DFT results

## reconstructed OH-terminated amorphous InGaZnO4 after substitution of OH by Cl at an areal density of 3.4 nm⁻², recoil ejection of Zn from the surface, kick along the outward normal to the Zn atom, which has 3 Zn-O and 1 Zn-Cl bonds to the surface and lies 1.79 Å below the highest atom, 1.16 nm² cell at 0 K, one trajectory after a recoil of 14.59 eV, the departing fragment being the kicked atoms with any ligands that hung on them, less any that have broken away
r2SCAN molecular dynamics results
remark: a learned potential made the glass
kinetic energy of the departing fragment along the surface normal at t = 66.41 fs: 4.88 eV
kinetic energy of the departing fragment along the surface normal at t = 81.41 fs: 3.88 eV
kinetic energy of the departing fragment along the surface normal at t = 96.41 fs: 3.12 eV
kinetic energy of the departing fragment along the surface normal at t = 114.41 fs: 2.18 eV
kinetic energy of the departing fragment along the surface normal at t = 135.41 fs: 1.32 eV
kinetic energy of the departing fragment along the surface normal at t = 165.41 fs: 0.88 eV

## alpha-cristobalite SiO2 (101) surface carrying 4.9 × 10¹⁴ single silanols/cm², band of the rock of CH3 bonded to N (mixed with the bend of NH bonded to Hf and N; the lower in wavenumber of 2 such; one mode per cell) at the reacting site after the step O-HfCl3* + Me2NNH2 → O-HfCl2(NHNMe2)* + HCl (earlier: HfCl4 binds at O-H and loses Cl as HCl), 1.6 nm² surface cell
GGA-PBEsol results
remark: not checked against measurements; the product may have lower forms
per-cell infrared absorption intensity for light polarized normal to the surface: 0.0 km/mol

## hydroxylated α-Al2O3(0001) surface bearing 15.3 bridging OH per nm², reaction O-H* + Al(iBu)3 → O-Al(iBu)2* + isobutane (first ligand exchange), cell area 1.37 nm²
rev-vdW-DF2//r2SCAN+rVV10 results
remark: not checked against measurements
E_ads before reaction (negative = bound): -1.59 eV
reaction energy after byproduct desorption, relative to the separated reactants: -2.67 eV
reaction energy ΔE at the best site sampled, with reactants and products at infinite separation: -2.81 eV
net energy change for adsorption plus surface reaction, starting from separated reactants and excluding product desorption: -3.11 eV
gaseous product desorption energy: 0.44 eV

## a-InZnO (In:Zn = 5:1), O atom (neighbours In at 2.14 Å (which has 6 O), In at 2.15 Å (7 O), In at 2.19 Å (6 O), In at 2.26 Å (5 O)), pristine structure from quench run 6
LAK ΔSCF on r2SCAN geometries results
remark: not checked against measurements; a learned potential made the glass
core-electron binding energy shift ΔCEBE of O 1s from the O mean in the defect-free film: 0.00 eV

## H2O2/HCl oxidation of the Si-H bond in the SiGe cluster model SiH2(GeH3)-H, in water, 3 additional explicit water molecules, 1 M preassociated etchant, single-step oxidation
r2SCAN-D4/SMD//B3LYP-D4 results
remark: this method missed its lab check
Gibbs free energy of activation ΔG‡ at 25 °C for the greatest climb from the reactants or any previously reached minimum: 86.1 kJ mol⁻¹
common logarithm of the transition-state theory (TST) rate per bond per second with 1 molar pre-associated etchant at 25 °C: -2.3

## bare Cu2O(111), Si atom (in SiH3; bonded to 3 H, and to O and Cu of the surface) of reacted SiH4 (split into SiH3 (on Cu and O) and H (on Cu)), coverage 0.81 per nm²
r2SCAN ΔSCF on r2SCAN+rVV10 geometries results
remark: its lab check passed, but had no case like this; another termination may be more stable; the surface is metastable, as it has a lower form; includes a rearrangement of the slab; other products may be lower
Si 2p3/2 binding energy (referenced to the vacuum level of the adsorbate-free surface, calibrated to one measured line): 106.36 eV

## a-InGaO (In:Ga = 1:5), O atom (neighbours Ga at 1.85 Å (which has 4 O), Ga at 1.85 Å (4 O), Ga at 1.97 Å (5 O); 2.5 Å from the defect) at an O vacancy (charge 0; the missing O was bonded to 3 Ga; nearest metals Ga at 1.5 Å, Ga at 2.0 Å, Ga at 2.1 Å, In at 3.5 Å and Ga at 3.7 Å), 1 eV broadening, energies calibrated against the measured ZnO peak
LAK with a full core hole on r2SCAN geometries results
remark: such values missed their lab check; a learned potential made the glass
O K-edge absorption threshold (taken at a cross-section of 0.25 Mb): 532.37 eV
center of mass of the O K-edge XAS spectrum between 528 and 548 eV: 539.01 eV
photon energy of the 1st of 4 absorption maxima at the oxygen K edge: 533.6 eV
energy of the 2nd of 4 maxima in the oxygen K-edge X-ray absorption spectrum: 535.2 eV
O K-edge XAS peak energy E_peak (3rd of 4): 539.5 eV
O K-edge NEXAFS peak position (4th of 4): 541.2 eV

## a-HfO2 (6.7 OH/nm²), O atom (in C4H10O3P; bonded to H and P; donating an H bond to O) of reacted BuPO3H2 (split into C4H10O3P (on Hf) and H (on O)), adsorbed at a surface density of 0.42 × 10¹⁴ per cm²
PBEsol ΔSCF on r2SCAN+rVV10 geometries results
remark: not checked against measurements; one small patch, and a learned potential made the glass; other products may be lower
core-level O 1s binding-energy shift (relative to O bonded to H and P in gaseous BuPO3H2): -2.50 eV